According to HSE12, TiNb$_2$Ru$_3$(11-20) surface (P-3m1) (8.8 Å slab) (remark: doubtful) has a density of states within about 0.2 eV of the Fermi level of 0.369 states/eV per atom.
At the DFT-LDA level, Zr$_3$TeSe$_5$ (Cm) shows a density of states within about 0.4 eV of the Fermi level of 0.203 states/eV per atom.
At the hybrid DFT (HSE06) level, substitutional Br on the Se site (BrSe) in CdSe (Fm-3m) (1/16 substitution) shows a substitution energy of -0.5 eV.
According to hybrid DFT (HSE06), chalcopyrite InGaSb$_2$(110) surface (8.9 Å slab) has a theoretical band gap of 1.2 eV. As measured, bulk Ga0.5In0.5Sb (alloy, F-43m) has a band gap of 0.34 eV.
According to PET-MAD-S 1.6 (machine-learned potential), a neutral Al monovacancy (VAl) (site 4 of 4) in InGa$_2$Al$_5$N$_8$ (Pmm2) (32-atom cell, μ$_i$ = μ$_i$(pure element)) has a formation energy of 8.0 eV.
At the r2SCAN+D3(BJ) level, substitutional B on the C site (BC) (site 3 of 4) in ZrTi$_5$C$_6$ (P4/mmm) (1/24 substitution) shows a substitution energy of 1.7 eV.
According to hybrid DFT (HSE06), the (100) surface of LaRhNiSnAs (P4/nmm) (8.6 Å film) has a theoretical band gap of 0.0 eV.
According to r2SCAN+D3(BJ)-ATM, Ga$_8$As$_5$SeSb$_2$ (C2) (distant pair) (remark: doubtful: it includes the strain energy of another functional's geometry) has an interaction energy of the pair (negative for attraction) of 0.054 eV.